PBEsol on r²SCAN+rVV10 geometries run on a free-standing (-111) film of 5 cation layers cut from monoclinic (P21/c) HfO2, at -1.5% biaxial strain, bare (remark: not checked against measurements) finished: surface energy (mean of both faces, relative to the equally strained crystal) = 1.12 J/m², energy relative to the bulk monoclinic (P21/c) phase without strain = 317.9 meV per cation, energy of the equally strained crystal that it was cut from relative to the bulk monoclinic (P21/c) phase without strain = 22.5 meV per cation, magnitude of the difference between its faces' vacuum levels = 0.00 eV